{"formula": "Se2SmTl", "sg": "R-3m", "case": "carriers: both", "xc": "full matrix elements in PBEsol, on HSE06's bands", "electron mobility calculated with full electron–phonon matrix elements [cm²/Vs]": 22, "hole mobility calculated with full matrix elements [cm²/Vs]": 120}
{"formula": "ZnO", "sg": "P42/mnm", "case": "carriers: electrons", "xc": "full matrix elements in PBEsol, on HSE06's bands", "electron mobility calculated with full electron–phonon matrix elements [cm²/Vs]": 400}
{"formula": "AuRbTe2", "sg": "P4/mbm", "xc": "full matrix elements in PBEsol, on HSE06's bands", "electron mobility calculated with full electron–phonon matrix elements [cm²/Vs]": 14}
{"formula": "antimony selenoiodide (SbSeI)", "sg": "P3m1", "case": "carriers: electrons", "xc": "full matrix elements in PBEsol, on HSE06's bands", "electron mobility calculated with full electron–phonon matrix elements [cm²/Vs]": 69}